First-principles data

diamond cubic Si, vacancy, charge +1, spin 1/2, about D2d symmetry, nucleus: Si with 4 Si at 2.35 to 2.39 Å, 3.9 Å from the atom with the most spin, mean of 8 alike
functional: DD-PBE0 on HSE06 geometries
remark: the ground state is unsure; may not be the lowest state of this charge; not fully relaxed; not the lowest state that a search found
local spin population from Voronoi analysis: 0.014 electrons

alpha-quartz SiO2 (P3221), vacancy of O next to a vacancy of O, charge -1, spin 1/2, about C2 symmetry, nucleus: Si with 2 O at 1.68 Å and 2 Si at 2.53 Å, with the most spin
functional: PBEsol on HSE06 geometries
local spin population from Voronoi analysis: 0.322 electrons